Calculated properties

We ran r2SCAN on Ca diffusion via vacancies in cubic rhodium aluminide (#221) (on Al's site, paired with a vacancy of Al) and found that its q_Bader(Ca) at the transition state is 1.20 e, its Ca magnetic moment at the saddle point is 0 μB, its relaxation volume ΔV_rel at the transition state is 10.7 Å³, its shortest Ca–Rh separation in the transition-state geometry is 2.65 angstrom and its shortest Ca–Al separation in the transition-state geometry is 3.00 angstrom. We ran r2SCAN on the Cu-Ca pair (Cu_i–Ca_Hf) in monoclinic hafnium oxide (#14) (charge -3, atom: Ca with 7 O at 2.27 to 2.38 Å and 1 Cu at 2.58 Å, part of the defect) and found that its ground-state partial charge on calcium from Bader analysis is 1.52 e. We ran r2SCAN on Ca diffusion via vacancies in tetragonal iridium oxide (#136) (on Ir's site, paired with a vacancy of Ir) (remark: a structure wasn't relaxed in its final electronic state) and found that its QTAIM charge of Ca in the ground-state configuration is 1.59 e, its μ(Ca) in the lowest-energy state is 0.02 μB, its ground-state relaxation volume is 2.8 Å³ and its minimum Ca-O distance in the ground state is 2.14 angstrom. When Ca diffusion via vacancies in tetragonal tungsten disilicide (#139) (on Si's site, paired with a vacancy of Si) is calculated with r2SCAN, the q_Bader(Ca) at the transition state is 1.08 e, the Ca magnetic moment at the saddle point is 0 μB, the relaxation volume ΔV_rel at the transition state is 10.7 Å³, the shortest Ca–W separation in the transition-state geometry is 2.59 angstrom and the shortest Ca–Si separation in the transition-state geometry is 2.66 angstrom. We ran r2SCAN on the Hf-Ca pair (Hf_Al–Ca_Al) in corundum (alumina) (charge 0, atom: Ca with 6 O at 2.06 to 2.36 Å, part of the defect) and found that its ground-state partial charge on calcium from Bader analysis is 1.49 e. We ran r2SCAN on Ca on the Ta site (Ca_Ta) in hexagonal tantalum diboride (#191) and found that its q_Bader(Ca) is 1.13 e, its local magnetic moment on Ca is 0 μB, its Ω_rel is 4.2 Å³, its nearest Ca–B separation is 2.46 angstrom and its nearest Ca–Ta separation is 3.10 angstrom. We ran r2SCAN on Ca migration by the interstitial mechanism in Ta4N5 (I4/m) and found that its q_Bader(Ca) at the transition state is 1.36 e, its Ca magnetic moment at the saddle point is 0 μB, its relaxation volume ΔV_rel at the transition state is 20.4 Å³ and its shortest Ca–N separation in the transition-state geometry is 2.03 angstrom. When Ca diffusion via vacancies in hexagonal zirconium diboride (#191) (on Zr's site, paired with a vacancy of Zr) is calculated with r2SCAN, the QTAIM charge of Ca in the ground-state configuration is 1.20 e, the μ(Ca) in the lowest-energy state is 0 μB, the ground-state relaxation volume is 0.3 Å³, the minimum Ca-B distance in the ground state is 2.57 angstrom and the minimum Ca-Zr distance in the ground state is 3.16 angstrom.